{"compound": "MgZn3O4", "space_group": "P3m1", "system": "neutral oxygen-site vacancy (VO) (site 4 of 8), 48 atoms per supercell, pure elements as reference", "method": "MACE-MPA-0 (machine-learned potential)", "defect formation energy [eV]": 5.88}
{"compound": "W4S5Se3", "space_group": "P3m1", "system": "neutral selenium-on-tungsten antisite defect (SeW) (site 3 of 4), 36 atoms per supercell, pure elements as reference", "method": "optB88-vdW", "remark": "doubtful: it includes the strain energy of another functional's geometry", "defect formation energy [eV]": 5.44}